Computed values

At the r2SCAN level, rhombohedral AuLi4Br5 [No. 160] shows a crystallographic density D_x of 4.005 g/cm³, an average distance from each atom to its closest neighbor of 2.529 Å, a length of lattice vector a of 4.171 Å, a lattice parameter c of 51.53 Å and a mean Au-site bond distance (CN = 4) of 2.681 Å.
At the r2SCAN level, tetragonal Pd2CaP4 [No. 139] shows a ΔE_f of -0.64 eV/atom.